Calculated properties

CuGaCl4 (space group I-4, No. 82)
functional: HSEsol
electron effective mass m*: 0.48 m₀

FrCsPb2F6 (space group Fm-3m, No. 225), -2.4% biaxial strain in (111), no Poisson relaxation
functional: B3LYP
softest optical mode frequency at q = 0 (negative if unstable): -68.92 cm⁻¹

Mo2SnP (space group Pmn21)
functional: r2SCAN+SOC
DOS within ~0.2 eV of E_F: 0.656 states/eV per atom

Ga4As2BiP (space group I-4, No. 82)
functional: SOGGA
average volume per atom: 24 Å3/atom